First-principles data

ordered Sn₀.₅Ge₀.₅O (I4mm) by SCAN (remark: doubtful: it includes the strain energy of another functional's geometry) -> total energy with respect to the P4/nmm-ordered phase -3.304 meV/atom
ordered CaTe₀.₅Se₀.₅ (P4mm), P4mm site ordering, fraction of unlike pairs = 33% by PBEsol+SOC (remark: doubtful: it includes the strain energy of another functional's geometry) -> total energy with respect to the P4/nmm-ordered phase 5.102 meV/atom
PdAu (Imm2) by SevenNet-l3i5 (machine-learned potential) -> total energy with respect to the P4/nmm-ordered phase -32.78 meV/atom